Sr2ThAs2Te (P-3m1, no. 164); HSE06 hybrid DFT; calculated direct gap Eg^dir 1.67 eV
SrLaON (P2_1/c, no. 14); DFT (PBE); volume 18.4 Å³/atom
titanium diphosphide (P-62m, no. 189); r2SCAN meta-GGA; magnetization M 0.00 μB per atom
NiUS3 (Pnma, no. 62); r2SCAN meta-GGA; density ρ 7.00 g/cm3; signed distance to the hull of all other phases (positive above) 20 meV per atom; atomization energy per atom 5.06 eV atom⁻¹; N(EF) 0.07 per eV per atom